Simulation summary

| Crystal | Case | Theory | Remark | Result |
|---|---|---|---|---|
| P4̅m2 InAlP2 with Se at 6.8×10²⁰ cm⁻³ on 3.12% of P sites | ordered alloy, periodic array of neutral dopants, at the undoped r2SCAN lattice, no spin-orbit coupling | LAK on r2SCAN geometries | not checked against measurements | height of the Fermi level above the conduction band bottom for rigid-band doping of the pure crystal to the same free-electron density 0.248 eV; rigid-band density of states at the Fermi level of the undoped host at the same electron concentration 5.2e+21 per eV per cm³ |
| scission of the Si-N bond of SiF3-N(SiH3)2 (a Si3N4 model cluster) by HF2⁻ in aqueous solution | 4 further explicit waters, etchant at 1 mol/L, associative path | r2SCAN-D4/SMD//B3LYP-D4 | this method missed its lab check; ωB97M-V's Si-N barriers are far below those from measured etch rates | Gibbs free energy of activation ΔG‡ at 25 °C for the greatest climb from the reactants or any previously reached minimum 27.7 kJ mol⁻¹; base-10 logarithm of the per-bond Eyring rate in s⁻¹ at 25 °C and an etchant concentration of 1 mol L⁻¹ 7.9 |
| Al-doped Zn2SnO4 (P4122), 12.5% Al_Zn, 3.1×10²¹ cm⁻³ | periodic array of neutral dopants, site beside 6 O, at the undoped r2SCAN lattice, no spin-orbit coupling | DFT-r2SCAN | not checked against measurements | doping-induced conduction band edge shift (aligned at the host cores) -0.178 eV; spectral weight P_Km(k) of the conduction band edge state 99 %; Al character of the CBM 2.2 % |
| amorphous In-Zn oxide (In:Zn = 1:1) | O atom (bonded to 2 In and 2 Zn; 2.85 Å from the defect) at an O vacancy holding one H (charge +1; as H on metal; the missing O was bonded to 1 In and 3 Zn; nearest metals Zn at 2.0 Å, In at 2.2 Å, Zn at 2.3 Å, In at 3.0 Å and Zn at 3.1 Å) | LAK on r2SCAN geometries | such values missed their lab check; a learned potential made the glass; includes a lasting rearrangement of the glass | ¹⁷O quadrupole coupling C_Q (eQV_zz/h) -1.29 MHz |
| interstitial O near the interface of Al2O3 on GaN(0001) | 0.1 Å into the amorphous Al2O3 from interface 2, the N face, (000-1), of GaN against Al2O3, bonded to 3 Al at charge 0, bonded to 3 Al at charge -2 | HISS | one site in one model; includes a wider rearrangement of the stack; the defect moves or rebonds away from this site; not converged with the cell's size; its depth differs with its charge; the same calculation in HSE06 missed its lab check | effective U for charge state -1 -1.19 eV |
| V_O + H near the interface of a-Al2O3 on a-InGa3Zn2O8 | 1.2 Å into the amorphous Al2O3 from interface 1 | DFT-r2SCAN | one site in one model; one charge is only metastable; the defect moves or rebonds away from this site; the same calculation in HSE06 missed its lab check | (+1/0) charge transition level above the VBM of amorphous InGa3Zn2O8 3.74 eV; (+1/-1) charge transition level above the VBM of amorphous InGa3Zn2O8 3.16 eV |
| amorphous HfO2 film on amorphous InGa3Zn2O8 | In atom (bonded to 5 O at 2.04 to 2.34 Å; 2.9 Å from the defect's centre; 3.6 Å into the amorphous InGa3Zn2O8 from the interface) at C on O's site with added H (charge +7; 2.9 Å into the amorphous InGa3Zn2O8 from the interface) in a stack | DFT-HSE06 | one small model of the interface; includes a wider rearrangement of the stack; an unsure alignment; atoms move off their sites | ground-state IAO charge of In 1.25 e |
| first transition state of Si-O bond breaking in the aqueous etching of SiO2 by H3PO4 (modeled with the Si(OSiH3)2(OCH3)-OSiH3 cluster) | 3 further explicit waters, etchant at 1 mol/L, associative path; at this point: Si-O forms | B3LYP-D4/C-PCM | - | Si(central)–O(leaving) bond length 1.655 angstrom; magnitude of the unstable-mode frequency 95 1/cm; length of the forming Si–O bond 2.193 angstrom; angle between the forming bond and the leaving-group bond 83 degrees |
| near-surface diffusion of F deeper into Co/Si-terminated CoSi2(110) | the most weakly bound atom of an adsorbed layer of 4.9 F atoms/nm² (4 per cell), with the others left on the surface, from its most stable site on the surface to that up to 2.15 Å deep | r2SCAN+rVV10 on rescaled rev-vdW-DF2 geometries | not checked against measurements | overall classical barrier height (ZPE excluded) 4.33 eV |
| hydrogen-covered 2×1 silicon (001) surface | those unreacted Si-H bonds that were held in place (14 per cell) around the step BH3(g) + H* → BH2* + H2(g) (at a surface Si atom), 2.4 nm² cell | finite-field PBEsol | not checked against measurements; other bonds also changed, which the equation doesn't show; the product may have lower forms; each bond is taken as a local mode | sum of the infrared intensities of their stretching vibrations after the step, for light polarized along the surface normal 164 km/mol |
| ferroelectric orthorhombic hafnium(IV) oxide | Si–Zr complex (SiHf–ZrHf), charge +1, spin 1/2, about C1 symmetry, nucleus: Hf with 7 O at 2.05 to 2.32 Å, 3.54 Å from the atom with the most spin | DFT-HSE06 | the electron may be partly the host's own; the isotropic part lacks core polarization | ¹⁷⁷Hf principal hyperfine coupling constant (smallest in magnitude) -4.80 MHz; ¹⁷⁷Hf A-tensor eigenvalue of intermediate magnitude -5.20 MHz; hafnium-177 hyperfine interaction tensor eigenvalue farthest from zero -5.40 MHz |
| Σ5 (310)[001] symmetric tilt grain boundary in bcc Mo | pulled along its normal at 0 K with the lateral lattice held, 52-site bicrystal 5.2 Å across at its narrowest with boundaries 13 Å apart, 520 eV cutoff, strain counted from the clean bicrystal's length | DFT-r2SCAN | - | interatomic distance of the Mo-Mo pair the load elongates most, at 0% strain 2.53 angstrom; radius of the largest empty sphere between nuclei at 0% strain 2.2 angstrom |
| O monovacancy near the interface of Al2O3-capped, In-terminated InP(001) | 0.1 Å into the amorphous Al2O3 from interface 1, the upper cation-terminated (001) face of InP against Al2O3, at a site bonded to 1 Al + 2 In, Fermi level at the VBM of InP, against O2 molecules | DFT-r2SCAN | one site in one model; includes a wider rearrangement of the stack; not converged with the cell's size; a lower structure may be missing; not checked against measurements | formation energy (q = +2) 4.34 eV |
| surface reaction cyclo[C(CH2CH3)CH2CH2CHCH]* → EtCpH* + H* over the (100) facet of Ir | EtCpH: 1-ethylcyclopentadiene | harmonic transition-state theory on r2SCAN+rVV10//rev-vdW-DF2 | the same calculation in rev-vdW-DF2 missed its lab check on barriers | log₁₀ of the forward rate constant k_f (s⁻¹) at 200 °C 13.0; log₁₀ of the forward rate constant k_f (s⁻¹) at 300 °C 13.1; log₁₀ of the forward rate constant k_f (s⁻¹) at 400 °C 13.1; base-10 logarithm of the per-site reverse rate constant in s⁻¹ at 300 °C and unit coverages 3.8 |
| non-crystalline Ga-Zn oxide of metal composition Ga:Zn = 5:1 | O atom (of a hydroxyl; neighbours Ga at 1.89 Å (which has 4 O), Ga at 1.90 Å (4 O); H at 0.991 Å; 0.99 Å from the defect) at interstitial H (charge +1; as a hydroxyl; nearest metals Ga at 2.4 Å, Ga at 2.5 Å, Ga at 2.7 Å, Ga at 3.1 Å and Ga at 3.4 Å) | HSE06 on r2SCAN geometries | such values missed their lab check; a learned potential made the glass; includes a lasting rearrangement of the glass | ¹⁷O quadrupole coupling C_Q (eQV_zz/h) 7.21 MHz; electric-field-gradient (EFG) asymmetry η 0.46 |
| single Pd adatom on a free monolayer of MoS2, with one top S in 16 missing | unreacted with the surface | r2SCAN+rVV10 | this method missed its lab check | adatom binding energy E_b, free-atom reference (positive = bound) 4.56 eV |
| wurtzite-structure ZnO with 8.33% cation-site occupancy by scandium and 4.17% charge-compensating metal-site vacancies | stress-free, one quasi-random Zn42Sc4O48 cell, uniform polarization reversal through the layered hexagonal structure | r2SCAN+rVV10 | - | V‡ per cation site 22.66 Å3; c/a ratio in the transition-state geometry 1.303; calculated bandgap energy (at the transition state) 1.70 eV |
| non-crystalline In-Ga oxide of metal composition In:Ga = 1:2 | O atom (neighbours Ga at 1.86 Å (which has 4 O), Ga at 1.87 Å (4 O), In at 2.10 Å (4 O)), defect-free, quenched sample 7 | r2SCAN ΔSCF | not checked against measurements; a learned potential made the glass | O 1s BE shift vs. mean O BE of the defect-free film 0.07 eV |
| the reaction SiH3Cl* → SiH2Cl* + H* on Si-terminated TaSi2(10-12) precovered with 7.9 Br per nm² | 1.53 nm² cell | rev-vdW-DF2 | this method missed its lab check on clean surfaces' barriers; the layer has a lower arrangement that the search missed; the surface itself rearranges; may include a further rebuilding of the surface | apparent activation energy relative to the gas-phase reactant 0.82 eV |
| amorphous In-Ga-Zn oxide (In:Ga:Zn = 5:1:6) | hydroxyl's O at interstitial H (charge +1) | r2SCAN with half a core hole | such values missed their lab check; a learned potential made the glass; some sites aren't minima in HSE06; some sites include a lasting rearrangement of the glass | O K-edge NEXAFS centroid position (528 to 548 eV, broadened by 1 eV, energy axis calibrated on the experimental ZnO peak, mean of the 7 absorbing sites with a first coordination shell of 3 In) 539.85 eV; normalized first moment of the O K-edge XAS (528 to 548 eV, 1 eV broadening, aligned to the measured ZnO peak), averaged across the 8 sites with bonds to 1 In and 2 Zn 539.98 eV; ΔE_onset at the O K absorption edge (same atom, with defect minus without), mean over 30 sites 2.10 eV; shift in the O K-edge onset energy relative to the same atom in the defect-free structure, lowest value among 30 sites 1.05 eV; O K-edge absorption onset shift relative to the same atom without the defect, maximum over 30 sites 2.72 eV; standard deviation (1σ) of the O K-edge absorption onset shift over 30 sites 0.38 eV |
| Nb at the (11-21)[1-100] symmetric tilt grain boundary in hcp Ru | one solute atom per 0.84 nm² | RPBE | only its sign in r2SCAN was checked against measurements | solute-induced change in the work of separation per solute atom in the Rice-Wang model, lowest-energy site on either fracture surface (negative = embrittling) -0.26 eV |
| one W atom adsorbed on two Ru monolayers grown pseudomorphically on Pt(111) | - | transition-state theory on PBEsol | not checked against measurements; the added element's arrangement is assumed; the prefactor is assumed, and may be tenfold off | Γ_hop per path in the easiest direction at 25 °C 91 s⁻¹; Γ_hop per path in the easiest direction at 100 °C 17000 s⁻¹; Γ_hop per path in the easiest direction at 250 °C 7.3e+06 s⁻¹; Γ_hop per path in the easiest direction at 400 °C 2.2e+08 s⁻¹ |
| restructured clean β-Si3N4(0001) after a surface hydrogen uptake of 9.3 atoms nm⁻² | 1.50 nm² cell | r2SCAN+rVV10 | a rebuilt layer, which a real surface needn't reach | back-bond scission count per cell 9 |
| gaseous WH(GeH3)(CO)5 | - | ωB97X-D3(BJ) | a species has a lower, rearranged form | electric dipole magnitude 1.01 D |